{"formula": "rhombohedral HfZrVSe6", "sg": "R3, No. 146", "xc": "HSE12s", "net magnetic moment μ [μB/atom]": 0.2}
{"formula": "monoclinic Fe3CoMn2", "sg": "C2/m, No. 12", "case": "under biaxial strain of -1.6% in the (001) plane", "xc": "GGA-PBEsol", "remark": "doubtful", "net magnetic moment μ [μB/atom]": 0.2}
{"formula": "MgLa2FeO6", "sg": "R-3", "xc": "r²SCAN", "net magnetic moment μ [μB/atom]": 0.2}
{"formula": "orthorhombic Mn2N", "sg": "Pnnm, No. 58", "case": "under biaxial strain of +2% in the (001) plane", "xc": "MS0", "net magnetic moment μ [μB/atom]": 1.6}
{"formula": "TiHf2VO8", "sg": "C222", "case": "-1% biaxial strain in the (100) plane", "xc": "OFR2", "net magnetic moment μ [μB/atom]": 0.1}
{"formula": "tetragonal Sc3Cu4", "sg": "I4/mmm, No. 139", "case": "under biaxial strain of +0.8% in the (001) plane", "xc": "HISS", "net magnetic moment μ [μB/atom]": 0.1}
{"formula": "tetragonal Mg2GdPd", "sg": "I4/mmm, No. 139", "xc": "GGA-PBEsol", "net magnetic moment μ [μB/atom]": 0.0}
{"formula": "hexagonal TiMnIr6", "sg": "P-6m2, No. 187", "xc": "OFR2", "net magnetic moment μ [μB/atom]": 0.2}